Q: What does PBEsol ΔSCF on r²SCAN+rVV10 geometries give for a C atom (in C9H23HfN3; bonded to H, N and C) of the adsorbed product of the step O-Hf(NEtMe)3* + H → O-Hf(NEtMe)2(NMeCHMe)* + H2 (earlier: Hf(NEtMe)4 binds at O-H and loses NEtMe as HNEtMe) on (101) face of alpha-cristobalite SiO2 carrying 4.9 hydroxyls per square nanometre as single silanols (surface coverage 0.61 nm⁻²) (remark: not checked against measurements; the product may have lower forms; about the mean of a spin-split line)?
A: The carbon 1s core-electron binding energy shift (ΔCEBE) from C bonded to 2 H, N and C in gaseous tetrakis(ethylmethylamino)hafnium is -0.96 eV.